Calculated properties

FeMoI5 (space group No. 67) was studied in r2SCAN, where its formation energy from the elements equals -0.38 eV per atom.

Within r2SCAN, BaNi3In5 (space group No. 191) is found to have a formation energy from the elements of -0.34 eV per atom.

YFeI (space group No. 129) was studied in r²SCAN+rVV10, where its formation energy from the elements equals -0.49 eV per atom.

Br (space group No. 223) was studied in r²SCAN+D3, where its formation energy from the elements equals 0.47 eV per atom.

Within r²SCAN+U, Cs2AgNiF6 (space group No. 51) is found to have a formation energy from the elements of -2.33 eV per atom.

Within HSE06, CsBiF4 (space group No. 194) is found to have a formation energy from the elements of -2.57 eV per atom.

MgAl2Te4 (space group I-4) was studied in r²SCAN+rVV10, where its formation energy from the elements equals -0.69 eV per atom.

Within PBE, LiBeP (space group P4/nmm) is found to have a formation energy from the elements of -0.60 eV per atom.

MgSiF6 (space group No. 148) was studied in HSE06, where its formation energy from the elements equals -3.50 eV per atom.

Al(OH)F2·H2O (space group No. 12) was studied in r²SCAN+rVV10, where its formation energy from the elements equals -2.26 eV per atom.

Within r²SCAN+rVV10, SrMgP2Se6 (space group No. 7) is found to have a formation energy from the elements of -0.88 eV per atom.

SbTeCl (space group No. 156) was studied in r2SCAN, where its formation energy from the elements equals -0.53 eV per atom.

BaCaGe (space group No. 62) was studied in r²SCAN+rVV10, where its formation energy from the elements equals -0.73 eV per atom.

Within r²SCAN+D4, HfNbI6 (space group No. 189) is found to have a formation energy from the elements of -0.84 eV per atom.

Within r²SCAN+rVV10, LiGaGe (space group No. 186) is found to have a formation energy from the elements of -0.32 eV per atom.

Mn4Nb2O13 (space group No. 12) was studied in r2SCAN, where its formation energy from the elements equals -2.19 eV per atom.